Simulation summary

## rubidium silver chloride Rb2AgCl7 (C2/m), (010) slab, 10.3 Å film
r²SCAN+rVV10 results
electron affinity χ: 6.3 eV

## (11-20)-oriented Ga5N2PAs2 surface (R3m), 7.3 Å film
vdW-DF2 results
electron affinity χ: 4.6 eV

## calcium magnesium sulfide CaMg2S3 (P-3m1), (11-20) slab, 9.4 Å film
DFT-PBEsol results
electron affinity χ: 2.8 eV

## niobium vanadium oxide NbVO5 (P4/nmm), (100) slab, 6.8 Å film
DFT (r2SCAN) results
electron affinity χ: 5.2 eV

## lithium gold carbide LiAuC2 (P-6m2), (11-20) slab, 9.4 Å film
DFT (r2SCAN) results
electron affinity χ: 4.6 eV

## Ba2FeBiO6 (Fm-3m), (110) surface, 8.7 Å film
DFT-PBEsol results
remark: not the ground state
electron affinity χ: 4.4 eV

## In3Al2P4As (Imm2), (100) surface, 8.1 Å film
AM05 results
electron affinity χ: 3.8 eV

## (100)-oriented intermetallic Ca2CdBi2 surface (Cmc2_1), 7.1 Å film
DFT (r2SCAN) results
electron affinity χ: 3.7 eV

## intermetallic NaSrBi, (10-10) thin film, about 7 Å thick (on the ordered crystal's own axes), with Ba for the outermost Sr
DFT-PBEsol results
electron affinity χ: 2.5 eV

## Pb5SnS4Se2 (P-3m1), (10-10) surface, 10.9 Å film
vdW-DF-cx results
electron affinity χ: 4.1 eV

## (100)-oriented Fr2NbSeBr5 surface (I4mm), 15.1 Å film
TM results
electron affinity χ: 4.6 eV

## (100)-oriented BeTl2SiTe4 surface (I-42m), 12.5 Å film
HISS+SOC results
electron affinity χ: 5.1 eV